[a learned potential, on a structure that the potential relaxed and DFT didn't] tetragonal GeTa4S4 in #124: V_MLIP (MLIP-relaxed geometry, not DFT-relaxed) = 18.15 Å³/atom, MLIP formation energy (MLIP-relaxed structure, no DFT relaxation) = -0.714 eV per atom, ML-potential decomposition energy (negative if stable, structure relaxed by the potential and not by DFT) = 311 meV atom⁻¹